[LDA on r2SCAN+rVV10 geometries] freestanding anatase (I41/amd) TiO2 (001) slab with 6 cation layers, 2×2 cell, with 3 HCl taken up on each face per 57 Å² cell (remark: not checked against measurements; these methods wrongly put other TiO2 phases below rutile): ΔE vs. bulk rutile (P42/mnm) + free HCl at 0 K = -55.0 meV per cation, bulk energy difference ΔE (parent crystal minus P42/mnm rutile) = -35.8 meV per cation